rev-vdW-DF2 gives the band of the Si-O stretch of OH bonded to Si (mixed with the bend of OH bonded to Si; motion of the slab's own bonds; 5 modes per cell) at the reacting site before the step O-H* + Hf(MeCp)2Me(OMe) → O-Hf(MeCp)2(OMe)* + CH4 on SiO₂(101) (α-cristobalite, 4.9 single silanols/nm²) (1.6 nm² cell) (remark: not checked against measurements) an infrared intensity (per cell, field normal to the surface) of 320 km/mol.
r2SCAN+rVV10 predicts that the band of the O-H stretch of hydrogen-bonded OH bonded to two Hf (the higher in wavenumber of 2 such; one mode per cell) at the reacting site after the step O-H* + (O)2HfCl2* → (O)3HfCl* + HCl (earlier: HfCl4 binds at O-H and loses Cl as HCl, then the grafted group loses Cl as HCl to another O-H; one surface proton had also moved) on hydroxylated monoclinic HfO2(001), with 7.6 bridging OH per nm² (1.1 nm² cell) (remark: such values missed their lab check in r2SCAN+rVV10; the product may have lower forms) has a harmonic wavenumber of 3487 cm-1 and a harmonic wavenumber with D in place of H of 2538 cm-1.
optB88-vdW//rev-vdW-DF2 predicts that the reaction cyclo[C(CH2CH3)CH2CH2CH2CH2]* → cyclo[C(CH2CH3)CH2CH2CH2CH]* + H* on Ir(100) (remark: the same calculation in rev-vdW-DF2 missed its lab check) has an activation barrier from the adsorbed reactant of 0.26 eV.
HSE06 gives fluorine on the oxygen site next to titanium on the hafnium site (F_{O}–Ti_{Hf}) in HZO (HfZrO₄) (space group Pc) (polar orthorhombic phase, Hf and Zr in alternate (001) planes, charge 0, spin 1/2, on the O site with 2 Hf and 1 Zr at a mean 2.11 Å, about C1 symmetry, nucleus: F with 1 Ti at 2.15 Å, 1 Hf at 2.27 Å and 1 Zr at 2.29 Å, part of the defect, 2.15 Å from the atom with the most spin) a net spin on the atom (in its Voronoi cell) of 0.015 electrons and a net p spin on the atom (in its PAW sphere) of 0.001 electrons.
r2SCAN ΔSCF on r2SCAN+rVV10 geometries gives a C atom (bonded to 3 H and C) of intact adsorbed RuCpEt(CO)2 on bare Cu(111) (coverage 1.14 per nm²) (remark: its lab check passed, but had no case like this) a core-level C 1s binding energy (from the Fermi level, calibrated to one measured line) of 284.35 eV.
PBEsol + Landauer transport gives the (31-44) twin boundary in hcp Ti (remark: the same calculation in r2SCAN missed its lab check; its magnetic state is unsure) a specific resistance of 2.28 fΩ m², a mean electron reflection probability of 59.5 % and a Landauer conductance per area of 0.2614 ×10¹⁵ S/m².
PBEsol on rescaled r2SCAN geometries gives a freestanding 0.85 nm thick membrane with (110) surface orientation, made of purple plague (AuAl₂) (space group Fm3̄m) (4 atomic layers, 300 K, current along [001]) (remark: not checked against measurements) a ballistic conductance per width of 7.89 G₀/nm, a ballistic conductance per cross-sectional area of 0.720 ×10¹⁵ S/m², a ratio to the bulk's ballistic conductance per area of 0.970 and a ratio to the bulk's conductivity (at the same constant relaxation time) of 0.688.
harmonic transition-state theory on rev-vdW-DF2 gives the reaction I2* → 2 I* on Si-terminated MnP-type RhSi(011) (axes b < a < c) precovered with 8.8 Cl per nm² (1.58 nm² cell) (remark: this method missed its lab check on clean surfaces' barriers; the saddle has no imaginary mode on a rigid slab) a log10 of the forward rate constant in s⁻¹ (200 °C) of 6.5, a log10 of the forward rate constant in s⁻¹ (300 °C) of 7.5, a log10 of the forward rate constant in s⁻¹ (400 °C) of 8.2 and a log10 of the backward rate constant in s⁻¹ (300 °C, per site at unit coverages) of -3.0.